{"compound": "rhombohedral YBi16Sc15O48", "space_group": "R3, No. 146", "method": "r2SCANh", "calculated band gap with spin-orbit coupling [eV]": 3.89, "density [g/cm³]": 7.26, "energy above competing phases [meV/atom]": 38}
{"compound": "tetragonal Tl24HgZn7Cl40", "space_group": "I-4m2, No. 119", "method": "HSEsol", "calculated band gap with spin-orbit coupling [eV]": 3.23, "density [g/cm³]": 5.85, "energy above competing phases [meV/atom]": 3}
{"compound": "Mg7Hg4Zn4SnS16", "space_group": "I-4", "method": "r2SCANh", "calculated band gap with spin-orbit coupling [eV]": 0.93, "density [g/cm³]": 4.19, "energy above competing phases [meV/atom]": 67}
{"compound": "MgCd3(CO3)4", "space_group": "R-3", "method": "DFT-HSE06", "calculated band gap with spin-orbit coupling [eV]": 5.02}